DFT results

Compound; Symmetry; Method; Result; observed
(NH₄)₂In₂B₂P₄O₁₆(OH)₂; #2; DFT (r2SCAN); "electronic permittivity 2.59; ionic permittivity 3.47; refractive index 1.61; birefringence 0.018; reflectance below the gap 0.055; electronic polarisability 31.0 Å³ per formula unit"; -
Ag₂GeS₃; #44; hybrid DFT (HSE06); "electronic permittivity 6.58; refractive index 2.57; birefringence 0.057; reflectance below the gap 0.193; electronic polarisability 20.7 Å³ per formula unit"; -
AgAlTe₂; #31; r2SCAN and r2SCAN+rVV10; "electronic permittivity 8.85; ionic permittivity 2.01; refractive index 2.97; birefringence 0.046; reflectance below the gap 0.247; electronic polarisability 21.1 Å³ per formula unit"; -
SrCrF₄; #140; hybrid DFT (HSE06); "electronic permittivity 2.24; refractive index 1.50; birefringence 0.005; reflectance below the gap 0.040; electronic polarisability 6.15 Å³ per formula unit"; -
Y₂HfO₅; #63; DFT (r2SCAN); "electronic permittivity 3.57; ionic permittivity 7.89; refractive index 1.89; birefringence 0.040; reflectance below the gap 0.095; electronic polarisability 13.7 Å³ per formula unit"; -
C2H4N8O2Zn; C2/c; hybrid DFT (HSE06); "electronic permittivity 2.75; refractive index 1.66; birefringence 0.329; reflectance below the gap 0.061; electronic polarisability 14.5 Å³ per formula unit"; -
Ga2S3; I41md; hybrid DFT (HSE06); "electronic permittivity 4.53; refractive index 2.13; birefringence 0.039; reflectance below the gap 0.130; electronic polarisability 15.4 Å³ per formula unit"; "Ga2S3 (β, monoclinic, Cc): size of the birefringence = 0.0239 (single crystal); Ga2S3 (γ, F-43m): electronic permittivity = 5.8 (298 K, infrared reflectivity)"
Sc₂V₂O₇; #2; r2SCAN+U and HSE06; "electronic permittivity 4.74; ionic permittivity 16.3; refractive index 2.18; birefringence 0.362; reflectance below the gap 0.137; electronic polarisability 18.6 Å³ per formula unit"; -
MgMnTi₂O₆; #146; hybrid DFT (HSE06); "electronic permittivity 4.62; refractive index 2.15; birefringence 0.206; reflectance below the gap 0.133; electronic polarisability 13.8 Å³ per formula unit"; -
Ca4N2Te; Cmcm; hybrid DFT (HSE06); "electronic permittivity 6.01; refractive index 2.45; birefringence 0.040; reflectance below the gap 0.177; electronic polarisability 22.2 Å³ per formula unit"; -
V₂O₅; #14; r2SCAN and r2SCAN+rVV10; "electronic permittivity 5.44; ionic permittivity 11.8; refractive index 2.33; birefringence 0.205; reflectance below the gap 0.160; electronic polarisability 12.2 Å³ per formula unit"; V2O5 (Pmmn): electronic permittivity = 4, refractive index = 2.42
Zn₃BeS₄; #160; hybrid DFT (HSE06); "electronic permittivity 5.08; refractive index 2.25; birefringence 0.006; reflectance below the gap 0.149; electronic polarisability 20.1 Å³ per formula unit"; -
C₅H₉N₂O₈Tb; #20; r2SCAN and r2SCAN+rVV10; "electronic permittivity 2.48; ionic permittivity 3.45; refractive index 1.57; birefringence 0.075; reflectance below the gap 0.050; electronic polarisability 20.2 Å³ per formula unit"; -
VO(SeO3); P21/c; r2SCAN+U and HSE06; "electronic permittivity 3.90; ionic permittivity 4.69; refractive index 1.97; birefringence 0.176; reflectance below the gap 0.107; electronic polarisability 9.08 Å³ per formula unit"; -
Ni₂TiO₄; #227; hybrid DFT (HSE06); "electronic permittivity 4.61; refractive index 2.15; birefringence 0.000; reflectance below the gap 0.133; electronic polarisability 9.49 Å³ per formula unit"; -
Hg₂WO₄; #15; DFT (r2SCAN); "electronic permittivity 5.66; ionic permittivity 10.3; refractive index 2.38; birefringence 0.521; reflectance below the gap 0.167; electronic polarisability 16.7 Å³ per formula unit"; -